Calculated properties

Au3Cu3Sn2 [Amm2] by DFT (r2SCAN) -> unit-cell edge length a 4.312 Å, unit-cell edge length b 6.165 Å, lattice parameter c 10.26 Å, crystal density 12.41 g cm⁻³, average distance from each atom to its closest neighbor 2.653 Å, minimum distance from Sn to its nearest neighbors 2.728 Å
GeSiAs2O [Cc], -1.2% biaxial strain in the (100) plane by DFT-PBEsol -> unit-cell edge length a 10.57 Å, unit-cell edge length b 6.266 Å, lattice parameter c 6.023 Å, crystal density 4.439 g cm⁻³, average distance from each atom to its closest neighbor 1.988 Å, minimum distance from As to its nearest neighbors 2.373 Å
Mn3Co3Sn2 [P-4m2], -1.6% biaxial strain in the (001) plane by DFT-PBEsol -> unit-cell edge length a 3.665 Å, lattice parameter c 7.831 Å, crystal density 9.141 g cm⁻³, average distance from each atom to its closest neighbor 2.592 Å, minimum distance from Sn to its nearest neighbors 2.592 Å, longest Sn bond length in the first coordination shell 2.711 Å
RuIr [P$\bar{6}$m2] by DFT-PBE -> unit-cell edge length a 2.736 Å, lattice parameter c 4.364 Å, crystal density 17.22 g cm⁻³, average distance from each atom to its closest neighbor 2.693 Å, minimum distance from Ru to its nearest neighbors 2.693 Å, longest Ru bond length in the first coordination shell 2.736 Å